[RPBE] La₂RuTiO₆ in Fm-3m, no. 225: theoretical smallest valence-to-conduction band gap at the same k-point = 1.003 eV
[HSE06] ordered SnS₀.₅Se₁.₅, ultrathin sheet: theoretical smallest valence-to-conduction band gap at the same k-point = 1.708 eV
[optB88-vdW] Li₂TaNbO₆ in R3, no. 146: theoretical smallest valence-to-conduction band gap at the same k-point = 3.414 eV
[HSEsol] Na₃V₆N₁₁ in P4bm, no. 100: theoretical smallest valence-to-conduction band gap at the same k-point = 2.035 eV